crystal & symmetry & theory & result \\
\hline
Co1 Ga1 Ru1 Ti1 & #216 & r2SCAN & Co–Ga nearest-neighbor distance 2.56 Å; Ti–Co nearest-neighbor distance 2.56 Å; Ti–Ru nearest-neighbor distance 2.56 Å \\
C2 Ge2 Sc3 Zr1 & #156 & r2SCAN & Sc–C nearest-neighbor distance 2.28 Å; Zr–C nearest-neighbor distance 2.28 Å; Zr–Ge nearest-neighbor distance 2.91 Å; Sc–Ge nearest-neighbor distance 2.92 Å \\
B2 Li3 O6 Y1 & #14 & r2SCAN & B–O nearest-neighbor distance 1.36 Å; Li–O nearest-neighbor distance 1.86 Å; Y–O nearest-neighbor distance 2.28 Å \\
Ag1 La1 Se4 Sn2 & #10 & r2SCAN+rVV10 & Ag–Se nearest-neighbor distance 2.96 Å; La–Se nearest-neighbor distance 2.98 Å; Sn–Se nearest-neighbor distance 2.99 Å \\